BaGaAl (space group P6̄m2, #187) was studied in MACE-MPA-0 (machine-learned potential), where its c44 equals 21.17 GPa, its Poisson's ratio (Hill) equals 0.235, its aggregate compressional wave velocity V_P equals 3.844 km s⁻¹, its aggregate shear-wave velocity V_S equals 2.263 km s⁻¹ and its elastic Debye temperature θ_D equals 241.4 K.

A neutral V_Bi center in NaMnBi (space group P4/nmm, #129) (24-atom supercell, elemental reference states) was studied in DFT (LDA) (remark: doubtful: it includes the strain energy of another functional's geometry), where its formation energy E_f equals 2.5 eV.

Within DFT (r2SCAN), a (100) film of V₂Al₃ (thickness ≈ 9 Å, indexed as {310} in the underlying cubic cell, Ga substituted for the outermost Al) is found to have a density of states N(E) averaged over approximately E_F ± 0.2 eV of 0.684 states/eV per atom.

PbZnSe₂ (space group P6₃mc, #186) was studied in r2SCAN+rVV10, where its m_e* equals 0.27 m0.

Within DFT (PBEsol), Cs₂PbBrI₃ (space group Immm, #71) is found to have a hole effective mass (harmonic mean over directions) of 0.247 m0.

Within DFT (r2SCAN), an In_Al center in Cr₃Al (space group Pm3̄n, #223) (12.5% In substitution) is found to have a density of states N(E) averaged over approximately E_F ± 0.4 eV of 0.658 states/eV per atom.

A (100) slab of SrCaAg (space group I4mm, #107) (film 5.7 angstroms in thickness) was studied in DFT (r2SCAN), where its average nearest-neighbor distance equals 3.187 Å, its film thickness (nucleus to nucleus) equals 3.865 Å and its minimum interatomic distance equals 3.062 Å.

A neutral V_O center (next to 3 Bi) in AgBi₂O₃F (space group P2₁/m, #11) (supercell size: 28 atoms) was studied in vdW-DF3-opt1, where its calculated largest gap near E_F equals 0.859 eV and its calculated electronic gap between occupied and empty levels equals 0.859 eV.

A neutral Pᵢ center in B₄P₂AsSb (space group P4̄m2, #115) (supercell size: 32 atoms) was studied in MS1, where its calculated electronic gap between occupied and empty levels equals 0.053 eV.

Within PBEsol+D3(BJ), a Cd_In center in Ag₃In (space group C2/m, #12) (1 out of 8) is found to have a density of states N(E) averaged over approximately E_F ± 0.4 eV of 0.309 states/eV per atom.

Within WC, Ti₂V₂N (space group P4/mmm, #123) (remark: doubtful: it includes the strain energy of another functional's geometry) is found to have a ΔH_mix relative to Ti₄N (Pm3̄m) and V₄N (Pm3̄m) of -8.108 meV atom⁻¹.

A Cd_In center (site 4 of 4) in ScIn₄AlN₆ (space group P3m1, #156) (1 out of 16) was studied in DFT (LDA) (remark: doubtful), where its total magnetic moment per cell equals 0.250 Bohr magnetons and its largest on-site spin moment equals 0.050 Bohr magnetons.